HSE06 predicts that KRbAg2O4 [Amm2] (remark: doubtful: it includes the strain energy of another functional's geometry) has an excess enthalpy over a mechanical mixture of Cmcm RbAgO2 and Cmcm KAgO2 of 4.615 meV/atom.